## Al3Ga5C2O8 in No. 1
GGA-PBEsol results
GH: 58.34 GPa
polycrystalline Young's modulus (Hill): 150.3 GPa
highest phonon frequency at q = 0 for the cell used in the calculation: 853.9 cm-1
mixing energy relative to Al4CO4 and Ga4CO4 in the Cmc21 structure: -2.348 meV per atom
ν (Hill average): 0.288
longitudinal sound velocity vl (polycrystalline): 6.949 km/s